Calculations on Ba<sub>4</sub>GaON<sub>3</sub> (Pbca) with r2SCAN shifted to the HSE06 gap yield a RI (long-wavelength limit) of 2.36, a clamped-ion dielectric permittivity ε(∞) of 5.56, a n(589 nm) of 2.54, a long-wavelength birefringence of 0.041, a birefringence at 589 nm of 0.066 and a photon energy at which the direct absorption coefficient reaches 1 μm⁻¹ of 2.50 eV. With r2SCAN+rVV10 shifted to the HSE06 gap, we obtain for TlPrTe<sub>2</sub> (thallium praseodymium telluride) (R-3m) a RI (long-wavelength limit) of 2.99, a clamped-ion dielectric permittivity ε(∞) of 8.93, a n(589 nm) of 3.54, a long-wavelength birefringence of 0.007, a birefringence at 589 nm of 0.008 and a photon energy at which the direct absorption coefficient reaches 1 μm⁻¹ of 2.18 eV. Calculations on Sr5NpN5 (C2) with r2SCAN shifted to the HSE06 gap yield a RI (long-wavelength limit) of 2.67, a clamped-ion dielectric permittivity ε(∞) of 7.11, a n(589 nm) of 2.88, a long-wavelength birefringence of 0.097, a birefringence at 589 nm of 0.903 and a photon energy at which the direct absorption coefficient reaches 1 μm⁻¹ of 1.56 eV. Calculations on Sr<sub>5</sub>TeSe<sub>4</sub> (I4/m) with r2SCAN+rVV10 shifted to the HSE06 gap yield a RI (long-wavelength limit) of 2.21, a clamped-ion dielectric permittivity ε(∞) of 4.88, a n(589 nm) of 2.33, a long-wavelength birefringence of 0.000, a birefringence at 589 nm of 0.000 and a V<sub>d</sub> of 13.